Computed values

- freestanding (101)-oriented tetragonal ZrO2 (P42/nmc) thin film with a thickness of 5 cation layers, hkl in the 3.6 × 3.6 × 5.2 Å cell setting, 4 HF/45 Å² adsorbed on each face: r2SCAN+rVV10 (remark: not checked against measurements) effective coordination number (ECoN) of cation layer 1, counted from the surface (average of the two surfaces) 5.95, effective coordination number (ECoN) of cation layer 2, counted from the surface (average of the two surfaces) 6.5, effective coordination number (ECoN) of cation layer 3, counted from the surface (average of the two surfaces) 6.5
- free-standing (-111) slab of monoclinic (P21/c) HfO2 with 2 cation layers, lattice relaxed parallel to the surface, original as-cut areas, both faces bare: r2SCAN+rVV10 (remark: not checked against measurements) effective coordination number (ECoN) of cation layer 1, counted from the surface (average of the two surfaces) 6.0
- free-standing rutile (P42/mnm) TiO2(110) slab with 4 cation layers, 2×1 slab model with a 38 Å² cross section, 4 H2O added to each of its two faces: r2SCAN+rVV10 (remark: not checked against measurements) effective coordination number (ECoN) of cation layer 1, counted from the surface (average of the two surfaces) 5.8, effective coordination number (ECoN) of cation layer 2, counted from the surface (average of the two surfaces) 5.9
- free-standing (001) slab of monoclinic (P21/c) Hf0.5Zr0.5O2 with 4 cation layers, Hf and Zr ordered in alternating planes, 2 × (O → 2 F) per face per 27 Å² surface cell: r2SCAN+rVV10 (remark: not checked against measurements) effective CN in cation plane 1, counted from the surface of higher vacuum energy 6.5, effective CN in cation plane 2, counted from the surface of higher vacuum energy 6.8, effective CN in cation plane 3, counted from the surface of higher vacuum energy 6.8, effective CN in cation plane 4, counted from the surface of higher vacuum energy 6.5